formula	symmetry	system	theory	result
orthorhombic TlSnAgS₃	Cmcm	biaxially strained by +1.6% in the (001) plane	vdW-DF-cx	calculated direct band gap 0.478 eV
monoclinic ordered In₀.₅Ga₀.₅Cl₃	C2	-	r2SCAN+D3(BJ)	volume per atom 25 Å³/atom
monoclinic RbSeO₂F	P2₁/m	-	r²SCAN	volume per atom 20 Å³/atom
rhombohedral Pt₂PdSi₄	R3̄m	-	LDA	density of states N(E) averaged over approximately E_F ± 0.2 eV 0.340 states/eV per atom